First-principles data

Ti substituting for Ni at the Σ3 (112)[1-10] symmetric tilt grain boundary in CsCl-type NiAl, solute concentration per unit boundary area: 2.49 nm⁻² by PBEsol + Landauer transport (remark: the same calculation in r2SCAN missed its lab check on pure metals' clean boundaries; may not be converged) => specific resistance added to the clean boundary's 0.385 fΩ m², specific resistance 0.666 fΩ m², mean electron reflection probability 41.2 %, Landauer conductance per area 0.6181 ×10¹⁵ S/m²